Calculations on rhombohedral C (space group R-3m, No. 166) (+0.8% (0001) biaxial strain) with LDA (remark: without LO-TO splitting) yield a highest Γ-point phonon frequency of 1566 cm⁻¹. Experimentally, unstrained C (diamond, Fd-3m) has a highest zone-centre phonon of 1332 cm⁻¹ (single crystal, Raman).

With rVV10, we obtain for monoclinic CdSn5S6 (space group Pm, No. 6) (-0.75% (010) biaxial strain) a directional harmonic mean hole mass ⟨1/mh*⟩⁻¹ of 0.408 m0, a strain energy per atom of 0.535 meV atom⁻¹ and an avg. in-plane stress (+ = tension) of -0.455 GPa.